r2SCAN meta-GGA run on AlMnRuV (P4mm) finished: Mn quadrupolar coupling constant C_Q (absolute value) = 4.20 MHz, Mn NQR frequency ν_NQR (highest line) = 1.26 MHz, principal component of the electric field gradient at the ruthenium site = -3.93 ×10²¹ V/m², quadrupole asymmetry parameter for ruthenium = 0.00, Ru quadrupolar coupling constant C_Q (absolute value) = 43.7 MHz, Ru NQR frequency ν_NQR (highest line) = 13.1 MHz